Simulation summary

orthorhombic KCNS(010), 6.6 Å slab by DFT-LDA → electron affinity 2.1 eV
ordered Zn0.5Cd0.5GePAs in C2 by GGA-PBEsol → mean electron effective mass 0.04 m_e